Formula  Space group  Case  Theory  Remark  Result
Ni2Cu4SnSb7  Pm, no. 6  -  DFT-PBEsol  -  density of states within about 0.4 eV of the Fermi energy 0.439 states/eV per atom
ScZr9In2  P4/mmm, no. 123  -  DFT-PBEsol  -  density of states within about 0.4 eV of the Fermi energy 1.109 states/eV per atom
U2Co2In  P4/mbm, no. 127  Zr replacing U (ZrU), 1 out of 12  LDA+SOC  -  density of states within about 0.4 eV of the Fermi energy 1.772 states/eV per atom
Pt2Ag  P3  -  hybrid DFT (HSE06)  -  density of states within about 0.4 eV of the Fermi energy 0.551 states/eV per atom
Sc5Pd4Si6  Immm, no. 71  -  MN15-L  -  density of states within about 0.4 eV of the Fermi energy 0.294 states/eV per atom
Ge4Si11C  Pm  neutral Si vacancy (site 3 of 11), 32-atom cell  DFT-PBEsol  -  density of states within about 0.4 eV of the Fermi energy 0.109 states/eV per atom
AgPtCu10  I4/mmm, no. 139  -  optPBE-vdW  -  density of states within about 0.4 eV of the Fermi energy 0.293 states/eV per atom; ΔH_mix relative to AgCu5 (P4/mmm) and PtCu5 (P4/mmm) -1.607 meV per atom
Ca4La2As3O2  I4/mmm  -  vdW-DF-C09  doubtful  density of states within about 0.4 eV of the Fermi energy 0.238 states/eV per atom
CaAg6In6  C2/m, no. 12  Cd replacing Ag (CdAg) (site 1 of 2), 1 out of 12  DFT (r2SCAN)  -  density of states within about 0.4 eV of the Fermi energy 0.309 states/eV per atom
Pd5Au2Ag  Pbam, no. 55  Li replacing Ag (LiAg), 1 out of 4  r2SCAN+SOC  -  density of states within about 0.4 eV of the Fermi energy 0.986 states/eV per atom
Sr3NiAl3Ge2  P31m  neutral Ge vacancy, 27-atom cell  rev-vdW-DF2  -  density of states within about 0.4 eV of the Fermi energy 0.452 states/eV per atom
B2 PdAl  Pm-3m, no. 221  Sn replacing Pd (SnPd), with 6.25% tin  DFT-PBEsol  -  density of states within about 0.4 eV of the Fermi energy 0.290 states/eV per atom
LaVNiP2  I-4m2, no. 119  Sr replacing La (Sr_La), 1 out of 5  r2SCAN+rVV10  -  density of states within about 0.4 eV of the Fermi energy 0.429 states/eV per atom; spin polarization near the Fermi level 37.92 %; net spin magnetic moment per cell 8.902 μB; maximum spin magnetic moment on a single atom 1.480 μB
CoPdGe2Si2  R3m, no. 160  Al replacing Si (AlSi) (4-fold site), 1 out of 8  r2SCAN+SOC  -  density of states within about 0.4 eV of the Fermi energy 0.257 states/eV per atom
HfNiZn11  P-1  -  vdW-DF2  -  density of states within about 0.4 eV of the Fermi energy 0.325 states/eV per atom
ordered Mg1.5Zn0.5IrSi  P3m1, no. 156  Cu replacing Mg (CuMg) (next to 4 Ir, 4 Mg and 3 Si), 1 out of 12  DFT (r2SCAN)  -  density of states within about 0.4 eV of the Fermi energy 0.289 states/eV per atom
Pd2Ge  P31m, no. 157  Sb replacing Ge (SbGe) (site 2 of 2), 1 out of 9  DFT-PBEsol  -  density of states within about 0.4 eV of the Fermi energy 0.203 states/eV per atom
ZrNbCo4  F-43m, no. 216  -  rMS-RPBEl  -  density of states within about 0.4 eV of the Fermi energy 1.124 states/eV per atom; spin polarization near the Fermi level 10.66 %; maximum spin magnetic moment on a single atom 1.245 μB
NbIr7  Fm-3m, no. 225  Ag replacing Ir (AgIr) (next to 12 Ir), 1 out of 28  r2SCAN-L  -  density of states within about 0.4 eV of the Fermi energy 0.752 states/eV per atom
Ti2PtPdIn2  P-6m2, no. 187  Ga replacing In (GaIn) (next to 3 Pd, 2 Pt and 6 Ti), 1 out of 12  N12  -  density of states within about 0.4 eV of the Fermi energy 0.804 states/eV per atom
Hf5Si3  P63/mcm, no. 193  K replacing Hf (KHf) (15-fold site), 1 out of 20  DFT-PBEsol  -  density of states within about 0.4 eV of the Fermi energy 0.496 states/eV per atom
Y8SbTe4Se3  R-3m  Br substituting for Te (site 1 of 2), 1 in 8  mBEEF  -  density of states within about 0.4 eV of the Fermi energy 0.452 states/eV per atom
ordered SrMg0.5Zn0.5  R3m, no. 160  -  GAM  doubtful: it relaxed to a cell whose proportions differ from the given one's by over 8%  density of states within about 0.4 eV of the Fermi energy 0.966 states/eV per atom
Rh3Ni2  I4/mmm  neutral Rh vacancy (next to 4 Ni and 8 Rh), 25-atom cell  HSE12  doubtful: the cells may be in different spin or electronic states, so their differences needn't come from the stated change  density of states within about 0.4 eV of the Fermi energy 0.769 states/eV per atom
Ba3SrPt  R-3m, no. 166  Ca replacing Sr (CaSr), 1 out of 7  hybrid DFT (HSE06)  -  density of states within about 0.4 eV of the Fermi energy 0.637 states/eV per atom
MnFe8Pt2Pd  Pm, no. 6  neutral interstitial N (N_i), 24-atom supercell  WC  not the ground state  density of states within about 0.4 eV of the Fermi energy 1.026 states/eV per atom; spin polarization near the Fermi level -33.24 %; net spin magnetic moment per cell 47.97 μB; maximum spin magnetic moment on a single atom 2.712 μB
CoNi2Al4  R-3m, no. 166  Fe replacing Ni (FeNi), 1 out of 8  DFT-PBEsol  -  density of states within about 0.4 eV of the Fermi energy 0.386 states/eV per atom
HfRhP  P31m, no. 157  neutral vacant P site (VP) (next to 3 Hf and 6 Rh), 27-atom supercell  SG4  -  density of states within about 0.4 eV of the Fermi energy 0.477 states/eV per atom
Pt3Ag4  R3, no. 146  -  DFT (LDA)  -  density of states within about 0.4 eV of the Fermi energy 0.679 states/eV per atom
La2CoCuC  P4/mmm, no. 123  neutral Co-on-C antisite (CoC), 30-atom supercell  SOGGA11  -  density of states within about 0.4 eV of the Fermi energy 0.694 states/eV per atom
CaCu2O3  Pmmn, no. 59  Mg replacing Cu (MgCu), 1 out of 16  DFT (r2SCAN)  -  density of states within about 0.4 eV of the Fermi energy 0.287 states/eV per atom
Cu2HgSnSeTe3  Cm  -  DFT (LDA)  -  density of states within about 0.4 eV of the Fermi energy 0.166 states/eV per atom